According to r2SCAN, a Zn atom (bonded to 4 O; to 5 O without the defect; 2.41 Å from the defect) at an O vacancy (charge 0; the missing O was bonded to 2 In and 2 Zn; nearest metals In at 1.6 Å, In at 1.9 Å, Zn at 2.4 Å, Zn at 3.1 Å and Ga at 3.6 Å) in low-density amorphous structure of InGaZnO$_4$ at 5.53 grams per cubic centimetre (remark: such values missed their lab check; a learned potential made the glass) has a nuclear quadrupole coupling constant C_Q of ⁶⁷Zn of -16.5 MHz and an asymmetry parameter of the nuclear quadrupole interaction of 0.23.